Calculated properties

[r²SCAN] forsterite (Mg2SiO4) (space group Pnma), (100) surface, ending in Mg over 2 O: surface energy γ = 1.21 J/m2
[r²SCAN] Ag2AlGaO4(10-10) slab (space group P-3m1), outermost layer AgO2, subsurface GaAl: surface energy γ = 0.90 J/m2
[r²SCAN] melilite-type Ba2Ge2MgO7(101) slab, outermost layer O (out of GeO), subsurface Ba, 2 O, Ge (out of GeO) and MgO: surface energy γ = 0.88 J/m2
[r²SCAN] Bi4FeS7(010) slab (space group C2/m), outermost layer Bi4FeS7, subsurface Bi4FeS7: surface energy γ = 0.39 J/m2